Computed values

Within ωB97M-V/SMD//B3LYP-D4, OH⁻ attack on Si(SiH3)3–Br (molecular model of silicon after a halogen etch) in water with rupture of the Si–Br bond (4 further explicit waters, etchant at 1 mol/L, direct path with no adduct) (remark: this method missed its lab check; rough, as its top isn't a saddle) is found to have an electronic part (gas phase) of the Gibbs activation barrier at 25 °C of -67.4 kJ mol⁻¹, a solvation contribution to the Gibbs free energy of activation (implicit solvent, 25 °C) of 40.4 kJ mol⁻¹, a contribution of the zero-point energy change to the free energy of activation at 25 °C of 4.5 kJ mol⁻¹, a thermal enthalpy term ΔH‡_therm of the Gibbs energy of activation at 25 °C of 1.5 kJ mol⁻¹ and an activation entropy term −TΔS‡ at 25 °C of 51.6 kJ mol⁻¹.

the aqueous cleavage of the Si-N bond of Si(OPO(OH)2)(OH)2-NHSiH3 (a cluster model of nitride in phosphoric acid) by HO2⁻ (keeping its O-O bond) (3 further explicit waters, etchant at 1 mol/L, associative path) was studied in ωB97M-V/SMD//B3LYP-D4 (remark: this method missed its lab check; ωB97M-V's Si-N barriers are far below those from measured etch rates), where its electronic part (gas phase) of the Gibbs activation barrier at 25 °C equals 113.4 kJ mol⁻¹, its solvation contribution to the Gibbs free energy of activation (implicit solvent, 25 °C) equals -63.4 kJ mol⁻¹, its contribution of the zero-point energy change to the free energy of activation at 25 °C equals -3.1 kJ mol⁻¹, its thermal enthalpy term ΔH‡_therm of the Gibbs energy of activation at 25 °C equals -6.1 kJ mol⁻¹ and its activation entropy term −TΔS‡ at 25 °C equals 15.4 kJ mol⁻¹.